Compound  Symmetry  System  Functional  Remark  Result  experiment
C3 Hf2 Zr1  P-3m1  -  DFT-PBE  -  density of states within about 0.2 eV of the Fermi energy 0.142 states/eV per atom  -
C49 TiSi2  -  Sb-for-Si substitution (12-fold site), 25% Sb  LDA (VWN)  -  density of states within about 0.4 eV of the Fermi energy 0.557 states/eV per atom  -
Ge7 Sn1  P-43m  neutral Ge monovacancy (next to 4 Ge), 32-atom cell  vdW-DF-cx  -  density of states within about 0.4 eV of the Fermi energy 0.230 states/eV per atom  -
Mg1 O1(110)  F-43m  16.3 Å film  DFT (r2SCAN)  -  surface energy γ 1.54 J/m2  Mg1 O1 (phase not stated): surface energy 1.2 J/m² (single crystal, 77 K, approximate mean effective surface energy to initiate cleavage, pre-cracked and tested at -196 C, double-cantilever beam cleavage)
Ga2NAs  Pmn21  -  DFT (r2SCAN)  -  volume 16.3 Å³/atom  -
P1 Si1  -  neutral P monovacancy (site 3 of 3) in a sheet, 36-atom cell  optB88-vdW  -  computed largest gap near E_F 0.499 eV; computed occupied-unoccupied gap 0.000 eV  -
PdPtS2  I4122  -  PET-OMat-S (machine-learned potential)  -  Hill shear modulus 27.27 GPa; modulus of elasticity (Hill average) 75.13 GPa; maximum zone-centre phonon frequency ω_max of the modelled cell 421.6 1/cm; excess enthalpy over a mechanical mixture of P42/mmc PtS and P42/mmc PdS -0.186 meV atom⁻¹; polycrystalline Poisson's ratio ν (Hill average) 0.378  -
Hf3S5Te  R3  -  SevenNet-l3i5 (machine-learned potential)  doubtful: it includes the strain energy of another functional's geometry  E_form -1.44 eV atom⁻¹  -